Simulation summary

- tetragonal CaSiB2O6 [I4/m]: PBE mass per unit volume 3.16 g/cc, energy relative to competing phases 144 meV per atom, E_coh per atom 6.37 eV/atom